[DFT-r2SCAN] GeKNaO3 (space group Pna2_1, #33): r2SCAN-calculated gap in the absence of spin-orbit effects = 3.93 eV
[DFT-r2SCAN] Au2BaGeS4 (space group C222_1, #20): r2SCAN-calculated gap in the absence of spin-orbit effects = 1.26 eV
[DFT-r2SCAN] BiCl4K (space group C2/c, #15): r2SCAN-calculated gap in the absence of spin-orbit effects = 4.29 eV
[DFT-r2SCAN] BrCaGaO2 (space group C2/m, #12): r2SCAN-calculated gap in the absence of spin-orbit effects = 4.13 eV
[DFT-r2SCAN] Bi2Ga2Al2O9 (space group Pbam): r2SCAN-calculated gap in the absence of spin-orbit effects = 3.24 eV
[DFT-r2SCAN] CrN3Na3 (space group Cmc2_1, #36): r2SCAN-calculated gap in the absence of spin-orbit effects = 0.72 eV
[DFT-r2SCAN] SrAgRhF6 (space group P312): r2SCAN-calculated gap in the absence of spin-orbit effects = 2.50 eV
[DFT-r2SCAN] Br6InNaTh (space group P-31c, #163): r2SCAN-calculated gap in the absence of spin-orbit effects = 2.98 eV
[DFT-r2SCAN] B6Ba7O18Pd (space group R-3, #148): r2SCAN-calculated gap in the absence of spin-orbit effects = 1.97 eV
[DFT-r2SCAN] AsI6KMg (space group P312, #149): r2SCAN-calculated gap in the absence of spin-orbit effects = 2.65 eV
[DFT-r2SCAN] AsO8VY2 (space group I-4m2, #119): r2SCAN-calculated gap in the absence of spin-orbit effects = 3.84 eV
[DFT-r2SCAN] C13H12Cl2N4OPb (space group P-1, #2): r2SCAN-calculated gap in the absence of spin-orbit effects = 2.36 eV
[DFT-r2SCAN] BaLiLuS3 (space group Cmcm, #63): r2SCAN-calculated gap in the absence of spin-orbit effects = 2.16 eV
[DFT-r2SCAN] IO3RbU (space group P2_1/m, #11): r2SCAN-calculated gap in the absence of spin-orbit effects = 1.55 eV
[DFT-r2SCAN] strontianite (SrCO3) (space group Pnma): r2SCAN-calculated gap in the absence of spin-orbit effects = 5.14 eV
[DFT-r2SCAN] Br5K4Tl (space group Immm, #71): r2SCAN-calculated gap in the absence of spin-orbit effects = 4.04 eV
[DFT-r2SCAN] KRb3Sn2Zn2 (space group Pm, #6): r2SCAN-calculated gap in the absence of spin-orbit effects = 0.60 eV
[DFT-r2SCAN] C13H11NOS (space group P21): r2SCAN-calculated gap in the absence of spin-orbit effects = 3.65 eV
[DFT-r2SCAN] Br7Rh3S (space group P3m1, #156): r2SCAN-calculated gap in the absence of spin-orbit effects = 1.20 eV
[DFT-r2SCAN] NbRuCuSn (space group F-43m): r2SCAN-calculated gap in the absence of spin-orbit effects = 0.20 eV
[DFT-r2SCAN] F6Rb2SnZn (space group Fm-3m, #225): r2SCAN-calculated gap in the absence of spin-orbit effects = 3.59 eV
[DFT-r2SCAN] C16H13FN2O2 (space group P-1, #2): r2SCAN-calculated gap in the absence of spin-orbit effects = 2.62 eV
[DFT-r2SCAN] C6H8N2O4S (space group P2_1/m, #11): r2SCAN-calculated gap in the absence of spin-orbit effects = 3.79 eV
[DFT-r2SCAN] C13H18N2O4S (space group P-1, #2): r2SCAN-calculated gap in the absence of spin-orbit effects = 3.63 eV
[DFT-r2SCAN] AsBaMgSbSr (space group Cmc2_1, #36): r2SCAN-calculated gap in the absence of spin-orbit effects = 1.07 eV
[DFT-r2SCAN] ordered Cs0.5Rb0.5Br (space group P4/mmm, #123): r2SCAN-calculated gap in the absence of spin-orbit effects = 4.87 eV
[DFT-r2SCAN] B12Fr3H12I (space group R-3m, #166): r2SCAN-calculated gap in the absence of spin-orbit effects = 4.75 eV
[DFT-r2SCAN] Mo5O17Tl4 (space group P-1, #2): r2SCAN-calculated gap in the absence of spin-orbit effects = 2.56 eV
[DFT-r2SCAN] SrAgBiF6 (space group P42nm): r2SCAN-calculated gap in the absence of spin-orbit effects = 3.77 eV
[DFT-r2SCAN] CaPdP2O7 (space group Imma): r2SCAN-calculated gap in the absence of spin-orbit effects = 0.77 eV
[DFT-r2SCAN] C4H3NO3 (space group P2_1/c, #14): r2SCAN-calculated gap in the absence of spin-orbit effects = 3.37 eV
[DFT-r2SCAN] Ba2O7SrTi2 (space group I4/mmm, #139): r2SCAN-calculated gap in the absence of spin-orbit effects = 2.35 eV